Calculated properties

## GaSnTaS5 [P-1]
r²SCAN+rVV10 results
energy of formation: -0.83 eV per atom

## BP3O6N2 [C2]
r²SCAN+rVV10 results
bulk modulus: 53 GPa

## PtTiF4 [P4/nmm]
r²SCAN+U results
volume: 16.1 Å³ per atom

## Ca2SnS4 [Fdd2]
r²SCAN+rVV10 results
energy of formation: -1.39 eV per atom